Calculated properties

crystal, symmetry, system, theory, remark, result
vanadium on Mo's site beside O on S's site in free-standing monolayer 2H-MoS2, -, -, rev-vdW-DF2, not checked against measurements, complex binding energy (isolated defects minus complex) for neutral pair from neutral constituents 0.20 eV
rhombohedrally stacked 3L-GaS in the AbbA BccB CaaC configuration, -, "sites lettered from the bottom, anions in capitals", optB86b-vdW, not checked against measurements, interplanar spacing across the van der Waals gap between layers 1 and 2 from the bottom 3.125 Å; interplanar spacing across the van der Waals gap between layers 2 and 3 from the bottom 3.125 Å
tetragonal (P42/nmc) Hf0.5Zr0.5O2 with Si on 6.25% of the cation sites, -, "stress-free, one quasi-random Hf15Zr15Si2O64 cell", r²SCAN, "the same calculation in r2SCAN+rVV10 missed its lab check; the tetragonal cell is distorted, and is tetragonal only on average; the cell is held, and may deform if free; functionals disagree widely", "mean static relative permittivity at constant strain 51.8; ε_min^S (static, smallest principal value) 19.9; intermediate principal static dielectric constant (strain-clamped) 49.2; maximum principal value of the clamped static dielectric tensor (constant strain) 86.2"
the gas-phase reaction Ti(NMe2)4 + H2S → Ti(NMe2)3(SH) + HNMe2, -, -, transition-state theory on ωB97M-V//PBE0-D3(BJ), not checked against measurements; the barrier from the reactants' complex may be much higher, common logarithm of the pseudo-unimolecular rate constant in s⁻¹ at 200 °C with the co-reactant at 100 Pa 1.5; common logarithm of the pseudo-unimolecular rate constant in s⁻¹ at 300 °C with the co-reactant at 100 Pa 1.7; common logarithm of the pseudo-unimolecular rate constant in s⁻¹ at 400 °C with the co-reactant at 100 Pa 1.8
wurtzite aluminium nitride, -, "O at the N position neighboring O at the N position (O_N–O_N), charge 0", r²SCAN, such values missed their lab check, "nitrogen 1s initial-state core-level shift (CLS) in binding energy with respect to the pristine crystal, for the one atom with the lower value among 2 inequivalent types 2.6 Å from the center of the defect -0.21 eV; initial-state chemical shift of the nitrogen 1s binding energy, referenced to the perfect lattice, for the atom with the higher value of 2 distinct kinds lying 2.6 Å from the centre of the defect -0.06 eV; N 1s EB(defective) − EB(pristine) in the initial-state picture for an atom 2.9 Å from the defect centre 0.09 eV; N 1s EB(defective) − EB(pristine) in the initial-state picture for an atom 3.5 Å from the defect centre -0.12 eV; N 1s EB(defective) − EB(pristine) in the initial-state picture for an atom 3.6 Å from the defect centre 0.00 eV; N 1s EB(defective) − EB(pristine) in the initial-state picture for an atom 3.7 Å from the defect centre 0.08 eV"
Pca2₁ HfO₂ with Y on 3.12% and Nb on 3.12% of the cation sites, -, "stress-free, one quasi-random Hf30YNbO64 cell", r²SCAN+rVV10, -, cell volume divided by the number of cation sites 33.22 Å³; mean polar displacement of the anions from their fluorite sites 0.286 Å
BCl* → B* + Cl* on Mo(110), -, -, r²SCAN+rVV10//rev-vdW-DF2, the same calculation in rev-vdW-DF2 missed its lab check, transition-state energy relative to the adsorbed reactant 0.32 eV
clean monoclinic ZrO₂(-111) surface, -, "surface Zr atom (bonded to 6 O, and to Cl of the adsorbate; 1.4 Å below the adsorbate-free surface's top heavy atom; one of 2 alike) beside reacted AlCl3 (split into AlCl2 (on O and Zr) and Cl (on Zr)), coverage 0.75 per nm²", r²SCAN ΔSCF on r²SCAN+rVV10 geometries, "its lab check passed, but had no case like this; its calibration, in a metal, may not carry over; other products may be lower; less sure for a transition metal in a compound", Zr 3d5/2 XPS binding energy referred to the vacuum level of the surface before adsorption and calibrated to a single measured peak 186.74 eV
"antipolar orthorhombic (Pbca) Hf₀.₅Zr₀.₅O₂ with Sc on 6.25% of cation sites, compensating vacancies on 1.56% and uncompensated vacancies on 1.56% of O sites", -, "stress-free, one quasi-random Hf15Zr15Sc2O62 cell", r²SCAN+rVV10, -, cell volume divided by the number of cation sites 33.20 Å³
titanium monosilicide (TiSi), Pnma, "(101) slab, outer planes as cut: Si/Si/TiSi/Ti at depths of 0.0/0.8/1.2/2.2 Å, axes: 6.5 × 3.6 × 5.0 Å", rev-vdW-DF2, not checked against measurements, work function Φ 5.12 eV
H2O adsorbed on bare β-Si3N4(0001), -, "coverage 0.67 per nm², intact", r²SCAN+rVV10, "the search probably missed a loosely bound state; the surface is metastable, as it has a lower form; at best metastable, as a reacted form is lower in r2SCAN+rVV10", sum of the net atomic Bader charges over the adsorbate -0.07 e; change in vacuum level on adsorption 0.01 eV
tantalum(IV) carbide (TaC), Fm-3m, "vacancy-assisted Ni migration, on C's site, paired with a vacancy of C", r²SCAN, -, "QB(Ni, TS) from Bader charge analysis -1.05 e; magnetic moment of Ni at the transition state 0.0 μB; relaxation volume at the saddle point 10.9 Å³; d_min(Ni-C) at the TS 1.95 Å; d_min(Ni-Ta) at the TS 2.34 Å"
fluorinated β-Ga₂O₃ (010) surface with an F coverage of 11.6 nm⁻², -, "ligand transfer F* + Hacac → acac* + HF, which hands acac to a top Ga atom (originally bonded to 3 F and 2 O), 1.37 nm² cell", r²SCAN+rVV10, "the surface is metastable, as it has a lower form", d(O–Ga) of the new bond in the product 1.89 Å
antiparallel bilayer of GaSe-type AlTe on InSe in AbbA BaaB stacking, -, "sites lettered from the bottom, anions in capitals, strained to a common lattice", r²SCAN+rVV10, not checked against measurements, calculated Eg 1.34 eV
gas-phase reaction BBr₃ + N₂H₄ → BBr₂NHNH₂ + HBr, -, -, ωB97M-V//ωB97X-D3(BJ), this method missed its lab check on activation energies, enthalpic barrier at 298 K from infinitely separated reactants along the singlet reaction path -19.9 kJ/mol
titanium monoaluminide (TiAl), P4/mmm, S at a vacancy trap on the Al sublattice, PBEsol on rescaled r²SCAN geometries, "not checked against measurements; run without spin, though r2SCAN would give the crystal moments", log10 of the vacancy-to-host-atom ratio at which half of the sulfur is trapped at 100 °C -42.5; log10 of the vacancy-to-host-atom ratio at which half of the sulfur is trapped at 400 °C -24.4; log10 of the vacancy-to-host-atom ratio at which half of the sulfur is trapped at 800 °C -16.0
(100) face of Si₀.₅Ge₀.₅ with a dimer reconstruction of 2×1 periodicity and one chemisorbed chlorine per dimer atom, -, "recoil ejection of GeCl from the surface, kick along the outward normal to the group GeCl as a whole, which has 2 Ge-Ge and 1 Ge-Si bonds to the surface and whose Ge lies 2.05 Å below the highest atom, 1.22 nm² cell at 0 K, one trajectory after a recoil of 7.011 eV", r²SCAN molecular dynamics, -, GeCl kinetic energy perpendicular to the surface at 15.48 fs 6.16 eV; GeCl kinetic energy perpendicular to the surface at 31.81 fs 4.41 eV; GeCl kinetic energy perpendicular to the surface at 50.45 fs 2.99 eV; GeCl kinetic energy perpendicular to the surface at 76.58 fs 2.16 eV; GeCl kinetic energy perpendicular to the surface at 100.43 fs 1.71 eV; GeCl kinetic energy perpendicular to the surface at 132.23 fs 1.22 eV
alpha-gallium mononitride, -, "Sr at the Ga position (Sr_Ga), net spin 2 μB at charge +1 and 1 μB at charge 0", DD-r²SCAN, such values missed their lab check, emission FWHM at 0 K for electron capture in charge state +1 0.38 eV
gaseous WF5(OEt)⁺, -, "doublet, cation of: ethoxopentafluorotungsten", ωB97X-D3(BJ), the ion is at best metastable, net atomic charge of tungsten in the Hirshfeld scheme 1.08 e; least positive Hirshfeld charge at a single F center -0.13 e; most positive stockholder (Hirshfeld) charge of any F atom -0.07 e; net charge on the OC2H5 ligand from Hirshfeld population analysis 0.45 e; Hirshfeld spin population on the W atom 0.01; least positive Hirshfeld spin population of any fluorine atom 0.00
"one hafnium atom on an unsupported hexagonal BN monolayer with a 21.8° tilt boundary of five- and seven-membered rings, with B-B bonds", -, -, RPBE on r²SCAN+rVV10 geometries, "not checked against measurements; an electronic state is unsure; from below, a trap on the path costs more to leave", "Eb(top→bottom) through the sheet, referenced to the landing site 2.91 eV; penetration barrier from below, relative to the landing site 2.29 eV"
an O vacancy with added N near the interface of amorphous HfO2 on amorphous InGa3Zn2O8, -, 5.8 Å into the amorphous HfO2 from interface 1, HSE, one site in one model, "net spin moment, q = +4 1 μB; nearest-neighbour distance of the N atom (N–O), q = +4 1.285 Å; IAO charge on the nitrogen atom (q = +4) 0.10 e; Hirshfeld spin moment of the N atom carrying the most spin, charge state +4 0.49 μB"
diamond cubic elemental silicon, Fd-3m, "C on a lattice site neighboring a Cr interstitial (C_Si–Crᵢ), charge 0, spin 2, about Cs symmetry, nucleus: Si with 4 Si at 2.36 Å, 3.3 Å from the atom with the most spin", PBEsol on HSE06 geometries, -, spin density integrated over the atom's Voronoi cell 0.024 electrons
3C-carborundum, F-43m, "Cu interstitial (Cuᵢ), charge +1, no free-carrier scattering, 1e20 defects/cm³", r²SCAN + T-matrix and Boltzmann transport, this method missed its lab check on dopants that give free carriers; the defect's scattering is probably a little low, average rate of phonon scattering by defects at 2 THz 0.61 ns⁻¹; average rate of phonon scattering by defects at 3 THz 5.9 ns⁻¹; average rate of phonon scattering by defects at 4 THz 80 ns⁻¹; average rate of phonon scattering by defects at 6 THz 110 ns⁻¹; average rate of phonon scattering by defects at 8 THz 61 ns⁻¹; average rate of phonon scattering by defects at 12 THz 74 ns⁻¹
wurtzite AlN with Mg on 4.17% of the cation sites and Hf on 4.17% of the cation sites, -, "stress-free, one quasi-random Al44Mg2Hf2N48 cell, uniform polarization reversal through the layered hexagonal structure", LDA, the same calculation in r2SCAN+rVV10 missed its lab check; real films switch at far lower fields, "intrinsic coercive field from max. dE/dP along the path, forward switching 23.0 MV/cm; Ec,int from the path's maximum slope, backward direction 22.7 MV/cm"